Relaxed structures from a DFT study of the reaction SiH2Cl* + H* → SiH2* + HCl(g) (elimination from an adsorbed fragment; the group's Cl leaves with the other site's H, and its Si atom bonds to that site) at the two atoms of one dimer (Si-SiH2Cl and Si-H) on otherwise H-covered 3C-SiC(001)-2×1

They can include metastable forms and reference structures, such as a clean host or a free molecule. Learned potentials proposed many of the starting structures, and made any amorphous part.

A slab (C48ClH33Si65), relaxed in r2SCAN+rVV10 with the first 48 atoms held:
147
Lattice="12.311 0 0 0 12.311 0 0 0 25" pbc="T T F"
H 1.539 1.739 6
H 4.617 1.739 6
H 7.694 1.739 6
H 10.772 1.739 6
H 1.539 4.416 6
H 4.617 4.416 6
H 7.694 4.416 6
H 10.772 4.416 6
H 1.539 7.895 6
H 4.617 7.895 6
H 7.694 7.895 6
H 10.772 7.895 6
H 1.539 10.572 6
H 4.617 10.572 6
H 7.694 10.572 6
H 10.772 10.572 6
Si 1.539 1.21 7.393
Si 4.617 1.21 7.393
Si 7.694 1.21 7.393
Si 10.772 1.21 7.393
Si 1.539 4.946 7.393
Si 4.617 4.946 7.393
Si 7.694 4.946 7.393
Si 10.772 4.946 7.393
Si 1.539 7.365 7.393
Si 4.617 7.365 7.393
Si 7.694 7.365 7.393
Si 10.772 7.365 7.393
Si 1.539 11.101 7.393
Si 4.617 11.101 7.393
Si 7.694 11.101 7.393
Si 10.772 11.101 7.393
C 0 1.539 8.399
C 3.078 1.539 8.399
C 6.156 1.539 8.399
C 9.233 1.539 8.399
C 0 4.617 8.399
C 3.078 4.617 8.399
C 6.156 4.617 8.399
C 9.233 4.617 8.399
C 0 7.694 8.399
C 3.078 7.694 8.399
C 6.156 7.694 8.399
C 9.233 7.694 8.399
C 0 10.772 8.399
C 3.078 10.772 8.399
C 6.156 10.772 8.399
C 9.233 10.772 8.399
Si 3.09 0 9.526
Si 6.144 0 9.526
Si 9.247 0 9.526
Si 12.299 0 9.526
Si 3.09 3.078 9.457
Si 6.145 3.078 9.457
Si 9.244 3.078 9.457
Si 12.299 3.077 9.456
Si 3.09 6.155 9.527
Si 6.143 6.156 9.527
Si 9.244 6.156 9.528
Si 12.298 6.155 9.526
Si 3.09 9.233 9.457
Si 6.144 9.233 9.457
Si 9.244 9.233 9.457
Si 12.299 9.234 9.456
C 1.538 3.077 10.533
C 7.693 3.08 10.535
C 1.538 9.234 10.533
C 7.693 9.232 10.535
C 1.54 0 10.575
C 4.617 0 10.626
C 7.696 0 10.573
C 10.773 0 10.627
C 4.618 3.078 10.587
C 10.773 3.078 10.586
C 1.538 6.155 10.574
C 4.617 6.156 10.63
C 7.691 6.156 10.579
C 10.772 6.155 10.628
C 4.618 9.233 10.587
C 10.772 9.234 10.586
Si 1.539 1.552 11.623
Si 7.697 1.551 11.621
Si 1.536 4.602 11.62
Si 7.691 4.605 11.629
Si 1.536 7.709 11.62
Si 7.691 7.706 11.629
Si 1.539 10.76 11.623
Si 7.696 10.76 11.621
Si 4.618 1.551 11.716
Si 10.773 1.551 11.717
Si 4.618 4.603 11.719
Si 10.77 4.603 11.717
Si 4.618 7.708 11.719
Si 10.771 7.708 11.717
Si 4.618 10.76 11.716
Si 10.773 10.76 11.717
C 0.021 1.545 12.759
C 3.059 1.545 12.759
C 6.178 1.542 12.754
C 9.214 1.545 12.758
C 0.019 4.61 12.76
C 3.056 4.608 12.754
C 6.171 4.608 12.773
C 9.212 4.608 12.757
C 0.019 7.701 12.76
C 3.056 7.703 12.753
C 6.171 7.702 12.772
C 9.212 7.703 12.757
C 0.021 10.766 12.759
C 3.059 10.766 12.759
C 6.178 10.769 12.754
C 9.214 10.766 12.758
Si 0.349 0 13.79
Si 2.73 0 13.789
Si 6.506 0 13.787
Si 8.887 0 13.789
Si 0.348 3.077 13.806
Si 2.73 3.077 13.804
Si 6.508 3.067 13.804
Si 8.888 3.077 13.806
Si 0.345 6.156 13.788
Si 2.725 6.156 13.767
Si 6.499 6.156 13.823
Si 8.893 6.156 13.785
Si 0.348 9.234 13.806
Si 2.73 9.234 13.804
Si 6.508 9.244 13.804
Si 8.888 9.234 13.806
H 3.441 0.001 15.093
H 5.792 0 15.089
H 9.597 -0.001 15.093
H 11.95 0.001 15.094
H 5.794 3.042 15.104
H 3.452 3.082 15.102
H 9.606 3.078 15.105
H 11.945 3.077 15.108
H 3.438 6.156 15.073
H 9.622 6.157 15.075
H 11.962 6.156 15.101
H 3.452 9.228 15.102
H 9.605 9.233 15.105
H 11.944 9.233 15.107
H 5.793 9.268 15.104
Si 5.689 6.152 16.053
H 4.915 4.944 16.413
H 4.922 7.363 16.42
Cl 7.371 6.145 17.273

A slab (C48H32Si65), relaxed in r2SCAN+rVV10 with the first 48 atoms held:
145
Lattice="12.311 0 0 0 12.311 0 0 0 25" pbc="T T F"
H 1.539 1.739 6
H 4.617 1.739 6
H 7.694 1.739 6
H 10.772 1.739 6
H 1.539 4.416 6
H 4.617 4.416 6
H 7.694 4.416 6
H 10.772 4.416 6
H 1.539 7.895 6
H 4.617 7.895 6
H 7.694 7.895 6
H 10.772 7.895 6
H 1.539 10.572 6
H 4.617 10.572 6
H 7.694 10.572 6
H 10.772 10.572 6
Si 1.539 1.21 7.393
Si 4.617 1.21 7.393
Si 7.694 1.21 7.393
Si 10.772 1.21 7.393
Si 1.539 4.946 7.393
Si 4.617 4.946 7.393
Si 7.694 4.946 7.393
Si 10.772 4.946 7.393
Si 1.539 7.365 7.393
Si 4.617 7.365 7.393
Si 7.694 7.365 7.393
Si 10.772 7.365 7.393
Si 1.539 11.101 7.393
Si 4.617 11.101 7.393
Si 7.694 11.101 7.393
Si 10.772 11.101 7.393
C 0 1.539 8.399
C 3.078 1.539 8.399
C 6.156 1.539 8.399
C 9.233 1.539 8.399
C 0 4.617 8.399
C 3.078 4.617 8.399
C 6.156 4.617 8.399
C 9.233 4.617 8.399
C 0 7.694 8.399
C 3.078 7.694 8.399
C 6.156 7.694 8.399
C 9.233 7.694 8.399
C 0 10.772 8.399
C 3.078 10.772 8.399
C 6.156 10.772 8.399
C 9.233 10.772 8.399
Si 3.09 0 9.526
Si 6.144 0 9.526
Si 9.245 0 9.526
Si 12.299 0 9.526
Si 3.089 3.077 9.455
Si 6.149 3.079 9.457
Si 9.24 3.079 9.457
Si 12.3 3.077 9.455
Si 3.09 6.156 9.527
Si 6.145 6.155 9.528
Si 9.244 6.155 9.528
Si 12.299 6.156 9.527
Si 3.089 9.234 9.455
Si 6.149 9.232 9.457
Si 9.24 9.232 9.457
Si 12.3 9.234 9.455
C 1.539 3.078 10.534
C 7.694 3.088 10.538
C 1.539 9.233 10.534
C 7.694 9.223 10.538
C 1.539 0 10.575
C 4.616 0 10.627
C 7.694 0 10.575
C 10.773 0 10.627
C 4.617 3.074 10.582
C 10.772 3.074 10.583
C 1.539 6.156 10.577
C 4.618 6.155 10.631
C 7.694 6.155 10.582
C 10.771 6.156 10.631
C 4.617 9.237 10.582
C 10.772 9.237 10.583
Si 1.539 1.552 11.623
Si 7.694 1.557 11.62
Si 1.539 4.604 11.625
Si 7.694 4.623 11.647
Si 1.539 7.707 11.625
Si 7.695 7.688 11.647
Si 1.539 10.759 11.623
Si 7.694 10.754 11.62
Si 4.617 1.55 11.716
Si 10.772 1.55 11.717
Si 4.613 4.594 11.71
Si 10.776 4.594 11.711
Si 4.613 7.717 11.71
Si 10.776 7.717 11.711
Si 4.617 10.761 11.716
Si 10.772 10.761 11.717
C 0.02 1.545 12.759
C 3.058 1.545 12.759
C 6.175 1.545 12.757
C 9.214 1.544 12.757
C 0.019 4.607 12.759
C 3.059 4.607 12.759
C 6.173 4.604 12.769
C 9.215 4.604 12.769
C 0.019 7.704 12.759
C 3.059 7.704 12.759
C 6.173 7.707 12.768
C 9.215 7.707 12.769
C 0.02 10.766 12.759
C 3.058 10.766 12.759
C 6.175 10.767 12.757
C 9.214 10.767 12.757
Si 0.348 0 13.789
Si 2.73 0 13.788
Si 6.504 0 13.786
Si 8.885 0 13.786
Si 0.348 3.076 13.806
Si 2.73 3.076 13.806
Si 6.505 3.07 13.808
Si 8.884 3.07 13.808
Si 0.338 6.155 13.789
Si 2.742 6.155 13.788
Si 6.165 6.156 13.83
Si 9.224 6.156 13.83
Si 0.348 9.235 13.806
Si 2.73 9.235 13.806
Si 6.505 9.241 13.808
Si 8.884 9.241 13.808
H 3.439 0 15.094
H 5.795 0 15.091
H 9.594 0 15.091
H 11.95 0 15.094
H 3.448 3.078 15.106
H 5.788 3.074 15.11
H 9.6 3.072 15.11
H 11.941 3.078 15.106
H 3.425 6.155 15.111
H 11.968 6.156 15.112
H 3.449 9.232 15.105
H 5.789 9.238 15.11
H 9.6 9.239 15.11
H 11.94 9.233 15.106
Si 7.694 6.156 15.538
H 7.696 4.919 16.353
H 7.696 7.392 16.353
